Calculated properties

Crystal  Symmetry  System  Functional  Remark  Result
KCu2Se2  I4/mmm, No. 139  r2SCAN-relaxed structure  r2SCAN + SOC + Boltzmann transport with a constant mean free path  not checked against measurements  transverse orbital magnetoresistance Δρ/ρ (averaged over three axes, with field times mean free path at 100 T nm) 0.91 %; transverse orbital magnetoresistance Δρ/ρ (averaged over three axes, with field times mean free path at 1000 T nm) 41 %; longitudinal orbital magnetoresistance Δρ/ρ (averaged over three axes, with field times mean free path at 100 T nm) 0.23 %; longitudinal orbital magnetoresistance Δρ/ρ (averaged over three axes, with field times mean free path at 1000 T nm) 4.2 %
rocksalt-structured AlN with substitutional B at a cation fraction of 6.25%  -  cell and ions relaxed to zero stress, single Al45B3N48 SQS cell  r²SCAN  not checked against measurements  lattice constant a 4.043 Å